Computed values

| Crystal | Symmetry | Case | Method | Remark | Result |
|---|---|---|---|---|---|
| orthorhombic WSTe | Pmma | nanosheet, number of layers: 3 | TASK | - | ionization potential 4.77 eV |
| PdAu2Sn4 | C2/m | (010) surface, 10.4 Å film | r2SCAN meta-GGA | - | work function 4.52 eV |
| rhombohedral Zr$_{2}$Ti$_{3}$Ir | R$\bar{3}$m | Hf atom occupying a Ti lattice site (HfTi), 1 in every 12 substituted | HSE06 hybrid DFT | - | density of states within about 0.4 eV of the Fermi level 0.902 states/eV per atom |
| monoclinic WSnF$_{5}$ | C2/c | (100) slab, slab thickness = 8.4 Å | r2SCAN meta-GGA | - | work function 4.11 eV |
| hexagonal MgPt$_{2}$Ga | P6$_{3}$/mmc | neutral vacant Mg site (VMg), supercell size: 32 atoms | GGA-PBEsol | - | density of states within about 0.4 eV of the Fermi level 0.413 states/eV per atom |
| GeBi2Se4 | R3m | - | LDA (VWN) | doubtful: the gap is so narrow that the bands may be inverted | hole mass (harmonic mean over directions) 0.544 m_e |
| tetragonal MgIrZn | I4mm | (110) slab, slab thickness = 13.3 Å | r2SCAN meta-GGA | - | density of states within about 0.2 eV of the Fermi level 0.382 states/eV per atom |
| tetragonal SrCo$_{2}$Ga$_{2}$ | I4/mmm | neutral Co antisite on the Ga site (CoGa), supercell size: 25 atoms | r2SCAN meta-GGA | - | density of states within about 0.4 eV of the Fermi level 0.659 states/eV per atom; spin polarisation near the Fermi level -28.43 %; net spin moment of the cell 14.1 μB; largest spin moment on one atom 1.854 μB |
| monoclinic Ag$_{3}$Cu$_{4}$ | Cm | - | GGA-PBEsol | - | volume 13.7 Å³/atom |
| trigonal HgZn$_{3}$S$_{2}$Se$_{2}$ | P3m1 | neutral vacant S site (VS) (site 2 of 4), supercell size: 48 atoms | HSEsol | - | calculated widest gap near the Fermi level 0.854 eV; calculated gap between filled and empty levels 0.854 eV |
| tetragonal Y$_{5}$Ru$_{4}$Ni | P4/mmm | (101) slab, slab thickness = 6.6 Å | r2SCAN meta-GGA | - | surface energy 1.88 J/m2 |
| Pt2GeSn | Pmmn | (001) surface, 13.7 Å film | optB88-vdW | - | surface energy 0.83 J/m2 |
| hexagonal CaPtGa | P$\bar{6}$m2 | neutral Pt antisite on the Ga site (PtGa), supercell size: 36 atoms, reference: pure elements | SevenNet-l3i5 (machine-learned potential) | doubtful: it relaxed to a cell whose proportions differ from the given one's by over 8% | formation energy 0.26 eV |
| La4SbSe3 | Pmmm | S substituting for Se (site 2 of 2), 1 in 12 | DFT-LDA | doubtful: it includes the strain energy of another functional's geometry | substitution energy -0.40 eV |
| monoclinic SnGe$_{3}$O$_{8}$ | C2 | Al atom occupying a Ge lattice site (AlGe) (site 2 of 2), 1 in every 6 substituted | BLYP | doubtful: it includes the strain energy of another functional's geometry | substitution energy -2.13 eV |
| orthorhombic Fe$_{5}$IrCo$_{8}$ | Amm2 | - | r2SCAN meta-GGA | - | density of states within about 0.4 eV of the Fermi level 0.722 states/eV per atom; spin polarisation near the Fermi level -59.11 %; largest spin moment on one atom 3.052 μB; energy of mixing from Ir3Co4 and Fe3Co4 in the I4/mmm structure -31.59 meV/atom |
| Mg2NiAg | P4/mmm | - | GGA-PBEsol | - | density of states within about 0.2 eV of the Fermi level 0.458 states/eV per atom; mean Fermi velocity 6.355 10⁵ m/s; shear modulus (Hill average) 33.63 GPa; Young's modulus (Hill average) 88.87 GPa; elastic constant C11 108.8 GPa; elastic constant C12 67.99 GPa |
| monoclinic BeZn$_{2}$CdSeTe$_{3}$ | Cm | - | HSE06 hybrid DFT | - | formation energy -0.59 eV/atom |
| rock-salt cobalt monocarbide | - | - | MS-B86bl | - | volume 7.9 Å³/atom |
| sudovikovite (platinum diselenide) | - | Hf atom occupying a Pt lattice site (HfPt), 1 in every 9 substituted | r2SCAN+rVV10 | - | lattice constant a 3.687 Å; lattice constant c 5.841 Å; mean distance from the doped site to its 6 nearest neighbours 2.663 Å; change in volume per atom 7.630 % |
| Y3NiCu2Al3 | P-62m | (10-10) surface, 6.0 Å film | r2SCAN meta-GGA | - | surface energy 1.48 J/m2 |
| hexagonal Sc$_{3}$NiAl$_{3}$Si$_{2}$ | P$\bar{6}$2m | (10$\bar{1}$0) slab, slab thickness = 22.7 Å | r2SCAN meta-GGA | - | mean distance to the nearest neighbour 2.580 Å; distance between the film's outermost nuclei 21.49 Å; shortest distance between two atoms 2.483 Å |
| Ta5Nb3C8 | R-3m | Hf substituting for Nb (site 2 of 2), 11.1% Hf | r2SCAN meta-GGA | - | density of states within about 0.4 eV of the Fermi level 0.312 states/eV per atom |
| tetragonal TiPtAu | P4/nmm | - | PET-OMat-S (machine-learned potential) | - | bulk modulus 168 GPa |
| hexagonal Mg$_{15}$Si | P$\bar{6}$m2 | neutral vacant Mg site (VMg) (site 2 of 5), supercell size: 48 atoms | HSE06 hybrid DFT | - | density of states within about 0.4 eV of the Fermi level 0.346 states/eV per atom |
| Nb3Rh | Fm-3m | (110) surface, 6.8 Å film | HSE06 hybrid DFT | - | density of states within about 0.2 eV of the Fermi level 0.802 states/eV per atom |
| tetragonal Rb$_{2}$MgMnF$_{6}$ | P4/mmm | neutral Rb self-interstitial ($\mathrm{Rb_{i}}$), supercell size: 30 atoms | r2SCAN meta-GGA | not the ground state | calculated widest gap near the Fermi level 2.394 eV; calculated gap between filled and empty levels 0.071 eV |
| tetragonal RbCl$_{2}$F | P4/mmm | neutral vacant F site (VF), supercell size: 32 atoms, reference: pure elements | GGA-PBEsol | - | formation energy 2.57 eV |
| CsInBr3 | Fm-3m | (110) surface, 16.1 Å film | EV93 | - | electron affinity 3.68 eV |
| B11 TiAu | P4/nmm | Pd atom occupying an Au lattice site (PdAu), 1 in every 16 substituted | r2SCAN+SOC | doubtful: it includes the strain energy of another functional's geometry | substitution energy -0.17 eV |
| orthorhombic Sr$_{4}$Ag | Fmmm | - | GGA-PBEsol | - | volume 41.7 Å³/atom |
| hexagonal LiBaBi | P6$_{3}$/mmc | Sn atom occupying a Bi lattice site (SnBi), 1 in every 8 substituted | PET-OMAD-S (machine-learned potential) | - | substitution energy 1.23 eV |